DFT results

WC gives hexagonal intermetallic La3Rh2Ga3 [P-62m] a density of states within about 0.4 eV of the Fermi level of 0.778 states/eV per atom.
r²SCAN+SOC gives Ba3Mg4Zn4 [I-42m] a density of states within about 0.4 eV of the Fermi level of 0.784 states/eV per atom.
BEEF-vdW gives an As-for-Pt substitution in CuAu-type NiPt (1 in every 16 substituted) a density of states within about 0.4 eV of the Fermi level of 1.427 states/eV per atom, a spin polarisation near the Fermi level of -39.26 %, a net spin moment of the cell of 14.75 μB and a largest spin moment on one atom of 0.704 μB.
r²SCAN+SOC predicts that a neutral missing Ti atom in tetragonal intermetallic MgTiPt6 [P4/mmm] (supercell of 32 atoms) has a density of states within about 0.4 eV of the Fermi level of 0.706 states/eV per atom.
r²SCAN predicts that Cd substituting for Ag (4-fold site) in Ba2PdAg3Sb4 [P-4m2] (1 in 12) has a density of states within about 0.4 eV of the Fermi level of 0.395 states/eV per atom.
PBEsol gives a Zn-for-Co substitution in tetragonal intermetallic Fe2CoPd9 [P4/mmm] (1 in every 4 substituted) a density of states within about 0.4 eV of the Fermi level of 1.074 states/eV per atom, a spin polarisation near the Fermi level of -48.17 %, a net spin moment of the cell of 42.87 μB and a largest spin moment on one atom of 3.286 μB.
r²SCAN+SOC predicts that Sr2PdAg [P4/mmm] has a density of states within about 0.4 eV of the Fermi level of 0.467 states/eV per atom.
HSE12s predicts that a neutral Ta-on-Fe antisite in Ta2FeB2 [P4/mbm] (30-atom cell) has a density of states within about 0.4 eV of the Fermi level of 0.196 states/eV per atom, a spin polarisation near the Fermi level of -7.01 %, a net spin moment of the cell of 12.79 μB and a largest spin moment on one atom of 3.136 μB.
TASK gives a neutral Ta vacancy in Ti3TaSn2 [P-3m1] (54-atom cell) a density of states within about 0.4 eV of the Fermi level of 0.688 states/eV per atom.
r²SCAN gives N substituting for S in Sc6As3PS2 [P-1] (1 in 6) a density of states within about 0.4 eV of the Fermi level of 0.272 states/eV per atom.
r²SCAN predicts that C substituting for As in Al4N2PAs [P3m1] (1 in 4) has a density of states within about 0.4 eV of the Fermi level of 0.093 states/eV per atom.
r²SCAN+SOC predicts that a Nb-for-Mo substitution (site 3 of 5) in tetragonal intermetallic TaWMo14 [P4/mmm] (1 in every 28 substituted) has a density of states within about 0.4 eV of the Fermi level of 0.503 states/eV per atom.
PBEsol gives hexagonal ordered Ta0.75Nb0.25Zn3 [P-6m2] a density of states within about 0.4 eV of the Fermi level of 0.527 states/eV per atom, a highest zone-centre vibration of the computed cell of 232.1 cm⁻¹ and an energy of mixing from TaZn3 and NbZn3 in the P-6m2 structure of 1.257 meV/atom.
r²SCAN gives a neutral missing Si atom in cubic ordered RuGe0.5Si0.5 [Fm-3m] (supercell of 32 atoms) a density of states within about 0.4 eV of the Fermi level of 0.286 states/eV per atom.
rVV10 predicts that Sc substituting for Zr in ZrPt2Se4Te2 [P3m1] (1 in 4) has a density of states within about 0.4 eV of the Fermi level of 0.239 states/eV per atom.
PBEsol predicts that a Na-for-Ti substitution in γ-CuTi-type TiAg (1 in every 16 substituted) has a density of states within about 0.4 eV of the Fermi level of 0.668 states/eV per atom.
r²SCAN predicts that an Ir-for-Rh substitution (14-fold site) in rhombohedral intermetallic Rh3Ga4 [R-3m] (1 in every 12 substituted) has a density of states within about 0.4 eV of the Fermi level of 0.413 states/eV per atom.
r²SCAN predicts that a Nb-for-Te substitution in orthorhombic Ag2TeSe4 [Pbam] (1 in every 4 substituted) has a density of states within about 0.4 eV of the Fermi level of 0.459 states/eV per atom.
LDA predicts that tetragonal intermetallic TiV5Cr2 [I4/mmm] has a density of states within about 0.4 eV of the Fermi level of 1.498 states/eV per atom.
TM gives orthorhombic MgNiSi (magnesium nickel silicide) [Pnma] a density of states within about 0.4 eV of the Fermi level of 0.375 states/eV per atom.
v2-sregTM gives a neutral Hf interstitial in Hf2NbS3Te3 [P3m1] (36-atom cell) a density of states within about 0.4 eV of the Fermi level of 0.333 states/eV per atom.
r²SCAN+D3(BJ) predicts that rhombohedral ordered TaSe0.25S1.75 [R3m] has a density of states within about 0.4 eV of the Fermi level of 0.436 states/eV per atom, a shear modulus (Hill average) of 25.91 GPa, a Young's modulus (Hill average) of 65.61 GPa, an energy of mixing from TaSe2 and TaS2 in the R-3m structure of 0.587 meV/atom and a Poisson's ratio (Hill average) of 0.266.
PBEsol gives a neutral Pd-on-Ca antisite in CaYRhPd [F-43m] (32-atom cell) a density of states within about 0.4 eV of the Fermi level of 0.470 states/eV per atom.
r²SCAN gives an Ir-for-Co substitution (12-fold site) in hexagonal intermetallic Co2Al5 [P6_3/mmc] (1 in every 8 substituted) a density of states within about 0.4 eV of the Fermi level of 0.244 states/eV per atom.